Calculated properties

When the reaction Ru(tmm)(CO)3 → Ru(tmm)(CO)2* + CO (Ru(tmm)(CO)3 = tricarbonyl(trimethylenemethane)ruthenium) at a full inhibitor layer of acetic acid (bound by AcOH + OH* → C2H3O2* + H2O; 0.7 per nm²) on methylated amorphous SiO₂ as a model for SiOCH, with 2.8 Si–CH₃ nm⁻² and 1.4 OH nm⁻² (surface cell area 1.45 nm²) is calculated with r2SCAN+rVV10 (remark: an unconfirmed saddle; one patch of a glass that a learned potential made; the slab may have a lower form), the qB(reacting O, TS) from Bader charge analysis is -1.67 e, the qB(reacting Ru, TS) from Bader charge analysis is 0.87 e and the qB(reacting C, TS) from Bader charge analysis is 1.14 e.